According to DFT (PBEsol), tetragonal Al$_{2}$RhRu (space group P4/mmm) has an elastic constant C33 of 371.8 GPa, an elastic constant C44 of 124.0 GPa and a Poisson's ratio (Hill average) of 0.266.
According to DFT (PBEsol), tetragonal Cu$_{2}$FN (space group P$\bar{4}$m2) has an elastic constant C33 of 268.2 GPa, an elastic constant C44 of 6.71 GPa and a Poisson's ratio (Hill average) of 0.428.